We ran HSE on BaMg$_2$O$_3$ in Immm, No. 71 and found that its calculated widest gap in the density of states around E$_F$ is 4.736 eV and its calculated HOMO-LUMO energy gap ΔE$_{HL}$ is 4.736 eV.